{"compound": "Ca1 Hg4 S3 Te2", "space_group": "R3m", "method": "HSE06 hybrid DFT", "formation energy [eV/atom]": -0.44}
{"compound": "VGa", "space_group": "Cmcm", "method": "DFT (PBEsol)", "formation energy [eV/atom]": -0.17}